Calculated properties

When SrRu3Rh3As4 in P-6m2 is calculated with PBE, the crystal density is 9.45 g/cm^3, the crystal binding energy relative to isolated atoms is 5.13 eV atom⁻¹ and the density of states at the Fermi level is 0.44 per eV per atom.
We ran r²SCAN on Sm6MoTe2 in P-62m and found that its crystal density is 7.97 g/cm^3, its E_compound − E_competing phases is 71 meV atom⁻¹ and its density of states at the Fermi level is 0.77 per eV per atom.
When TlTaO3 in Pm-3m is calculated with r²SCAN, the crystal density is 10.88 g/cm^3, the E_compound − E_competing phases is 98 meV atom⁻¹ and the crystal binding energy relative to isolated atoms is 6.09 eV atom⁻¹.
We ran r2SCAN+rVV10 on WOCl3 in P42/mnm and found that its crystal density is 4.70 g/cm^3, its E_compound − E_competing phases is -11 meV atom⁻¹ and its crystal binding energy relative to isolated atoms is 4.52 eV atom⁻¹.
When AgLaSe in P4/nmm is calculated with r²SCAN, the crystal density is 6.88 g/cm^3, the E_compound − E_competing phases is 185 meV atom⁻¹, the crystal binding energy relative to isolated atoms is 4.43 eV atom⁻¹ and the density of states at the Fermi level is 0.29 per eV per atom.
When RbTaB2O6 in Pmn21 is calculated with PBE, the crystal density is 4.37 g/cm^3 and the crystal binding energy relative to isolated atoms is 6.60 eV atom⁻¹.
When Cs2MnF4 in I4/mmm is calculated with r2SCAN+U, the crystal density is 4.76 g/cm^3 and the E_compound − E_competing phases is -14 meV atom⁻¹.
When Mg2Ag in Pnma is calculated with PBE, the crystal density is 4.34 g/cm^3, the crystal binding energy relative to isolated atoms is 2.02 eV atom⁻¹ and the density of states at the Fermi level is 0.33 per eV per atom.
When Tl3PO4 in P63 is calculated with PBE, the crystal density is 6.51 g/cm^3, the E_compound − E_competing phases is -179 meV atom⁻¹ and the crystal binding energy relative to isolated atoms is 4.28 eV atom⁻¹.
When Cu2MnO5 in Cc is calculated with r2SCAN+U, the crystal density is 5.71 g/cm^3.
When CsCuF4 in P4/mmm is calculated with r²SCAN, the crystal density is 4.79 g/cm^3, the E_compound − E_competing phases is -20 meV atom⁻¹ and the crystal binding energy relative to isolated atoms is 3.55 eV atom⁻¹.
When KEuOs4P4 in P4/mmm is calculated with r²SCAN, the crystal density is 9.38 g/cm^3, the E_compound − E_competing phases is -6 meV atom⁻¹, the crystal binding energy relative to isolated atoms is 5.54 eV atom⁻¹ and the density of states at the Fermi level is 0.46 per eV per atom.
When Y3Cu3As4 in R-3m is calculated with r2SCAN+rVV10, the crystal density is 6.50 g/cm^3, the E_compound − E_competing phases is 36 meV atom⁻¹, the crystal binding energy relative to isolated atoms is 4.85 eV atom⁻¹ and the density of states at the Fermi level is 0.08 per eV per atom.
We ran r²SCAN on Li9(CN2)4(N3) in I-4 and found that its crystal density is 1.48 g/cm^3, its E_compound − E_competing phases is 39 meV atom⁻¹ and its crystal binding energy relative to isolated atoms is 4.69 eV atom⁻¹.
When NaMn4AsS3 in P4mm is calculated with r²SCAN, the crystal density is 3.53 g/cm^3, the E_compound − E_competing phases is 64 meV atom⁻¹ and the crystal binding energy relative to isolated atoms is 3.77 eV atom⁻¹.
When TiFe2Ge2 in I4/mmm is calculated with r²SCAN, the crystal density is 6.96 g/cm^3, the crystal binding energy relative to isolated atoms is 4.52 eV atom⁻¹ and the density of states at the Fermi level is 0.44 per eV per atom.
We ran r2SCAN+rVV10 on KFe2Se3 in Cmcm and found that its crystal density is 4.29 g/cm^3, its E_compound − E_competing phases is -25 meV atom⁻¹ and its crystal binding energy relative to isolated atoms is 3.90 eV atom⁻¹.
When Ba6Hf5S16 in I4/mmm is calculated with r2SCAN+rVV10, the crystal density is 5.42 g/cm^3, the E_compound − E_competing phases is 16 meV atom⁻¹ and the crystal binding energy relative to isolated atoms is 5.73 eV atom⁻¹.
When Ag2Cd in P-62m (no spin) is calculated with r²SCAN, the crystal density is 9.91 g/cm^3, the crystal binding energy relative to isolated atoms is 2.30 eV atom⁻¹ and the density of states at the Fermi level is 0.29 per eV per atom.
When Li3AgS2 in R-3c is calculated with PBE, the crystal density is 3.06 g/cm^3, the E_compound − E_competing phases is 90 meV atom⁻¹ and the crystal binding energy relative to isolated atoms is 3.20 eV atom⁻¹.
When Ca3U2O9 in C2/c is calculated with r2SCAN+rVV10, the crystal density is 5.66 g/cm^3 and the crystal binding energy relative to isolated atoms is 6.43 eV atom⁻¹.
When Sr2Zn2O(BO3)2 in P-6 is calculated with r²SCAN, the crystal density is 4.17 g/cm^3, the E_compound − E_competing phases is 66 meV atom⁻¹ and the crystal binding energy relative to isolated atoms is 5.52 eV atom⁻¹.
We ran r²SCAN on NaPd2Te3 in P-3m1 and found that its crystal density is 6.32 g/cm^3, its E_compound − E_competing phases is 15 meV atom⁻¹, its crystal binding energy relative to isolated atoms is 3.22 eV atom⁻¹ and its density of states at the Fermi level is 0.027 per eV per atom.
When NaMgN in P4/nmm is calculated with r²SCAN, the crystal density is 2.51 g/cm^3, the E_compound − E_competing phases is 86 meV atom⁻¹ and the crystal binding energy relative to isolated atoms is 2.97 eV atom⁻¹.
When KBaMo2O6 in F-43m is calculated with r2SCAN+U, the crystal density is 5.91 g/cm^3 and the E_compound − E_competing phases is 6 meV atom⁻¹.
We ran r²SCAN on LuMn2P2 in I4/mmm and found that its crystal density is 8.15 g/cm^3, its E_compound − E_competing phases is 163 meV atom⁻¹, its crystal binding energy relative to isolated atoms is 4.40 eV atom⁻¹ and its density of states at the Fermi level is 0.39 per eV per atom.
When TaNb4MoPt2 in P-4m2 is calculated with r2SCAN+rVV10, the crystal density is 12.81 g/cm^3, the crystal binding energy relative to isolated atoms is 7.13 eV atom⁻¹ and the density of states at the Fermi level is 1.08 per eV per atom.
When Fe2Si3 in P-4c2 is calculated with r²SCAN, the crystal density is 5.58 g/cm^3 and the crystal binding energy relative to isolated atoms is 4.84 eV atom⁻¹.
When Mo3NiC4 in Immm is calculated with r²SCAN, the crystal density is 8.46 g/cm^3, the E_compound − E_competing phases is 384 meV atom⁻¹, the crystal binding energy relative to isolated atoms is 6.24 eV atom⁻¹ and the density of states at the Fermi level is 0.43 per eV per atom.
When AgAl3Te5 in C2221 is calculated with r²SCAN, the crystal density is 4.84 g/cm^3, the E_compound − E_competing phases is 18 meV atom⁻¹ and the crystal binding energy relative to isolated atoms is 3.27 eV atom⁻¹.
We ran r²SCAN on RbNaMoO4 in P3 and found that its crystal density is 3.68 g/cm^3, its E_compound − E_competing phases is 17 meV atom⁻¹ and its crystal binding energy relative to isolated atoms is 4.93 eV atom⁻¹.
We ran r2SCAN+U on Ba10LaVO13 in P4mm and found that its crystal density is 6.05 g/cm^3 and its E_compound − E_competing phases is 6 meV atom⁻¹.